At the DFT (LDA) level, Ti substituting for Sc (8-fold site) in Sc5Si3 (space group P63/mcm) (5% Ti) (remark: doubtful: the average over energy may be far from the value at the Fermi level itself, and can even change the other way) shows a density of states within about 0.4 eV of the Fermi level of 0.774 states/eV per atom.
At the rSCAN level, Sb_Sn (site 2 of 3) in Ir5 Sn7 (space group I4mm) (doped with 14.3% antimony) shows a density of states within about 0.4 eV of the Fermi level of 0.233 states/eV per atom.
According to DFT (r2SCAN), Pb6C4SnGe (space group C2) has a density of states within about 0.4 eV of the Fermi level of 0.201 states/eV per atom.
At the DFT (r2SCAN) level, Mn substituting for Co in Co (space group Fm-3m) (1 in 27) shows a density of states within about 0.4 eV of the Fermi level of 0.718 states/eV per atom, a spin polarisation near the Fermi level of -61.03 %, a net spin moment of the cell of 51.81 μB and a largest spin moment on one atom of 3.414 μB.
At the DFT (LDA) level, B4 Cr1 Fe8 Mn1 Si2 (space group I4/m) shows a density of states within about 0.4 eV of the Fermi level of 1.097 states/eV per atom, a spin polarisation near the Fermi level of -13.66 % and a largest spin moment on one atom of 1.591 μB.
At the PW91 level, α-Ta shows a density of states within about 0.4 eV of the Fermi level of 1.286 states/eV per atom.
At the DFT (r2SCAN) level, Sn_Hf (4-fold site) in C1 Hf4 N2 (space group I-4m2) (on 1 of 20 sublattice sites) shows a density of states within about 0.4 eV of the Fermi level of 0.400 states/eV per atom.
According to RPBE, C5 Ge1 Sn6 (space group P3m1) has a density of states within about 0.4 eV of the Fermi level of 0.190 states/eV per atom.